According to RPBE//rev-vdW-DF2, CH3CHO(a) → CH3CO(a) + H(a) on the Al-terminated (100) face of NiAl (remark: not checked against measurements) has a reaction energy (each species adsorbed separately) of -0.24 eV.
According to r2SCAN, Lomer edge dislocation with an Ca interstitial in Si [Fd-3m] (Burgers vector 1/2⟨110⟩, line along ⟨110⟩, glide plane (001), core structure: 5/7 ring, one defect per 15.4 Å of line) (remark: the crystal between the cell's cores is strongly sheared) has a distance from Ca to its nearest atom (in the bulk, charge +2) of 2.58 Å and a Löwdin charge of Ca (in the bulk, charge +2) of 1.78 e.
At the LDA level, a (110) superlattice of perovskite SrTiO3 and SrHfO3 (1 and 3 cation planes in turn, stress-free) (remark: not checked against measurements) shows an energy relative to 0.25 perovskite SrTiO3 + 0.75 perovskite SrHfO3 of 56.6 meV per formula unit.
According to RPBE//rev-vdW-DF2, the reaction TiI4* + SiCl3* → TiI3* + SiCl3I* on Si/Ti-terminated Ti5Si3(0001) (remark: the program warned about an electronic state; the barrier may be too low, as DFT didn't follow the whole path) has an activation barrier from the separately adsorbed reactants of 1.65 eV.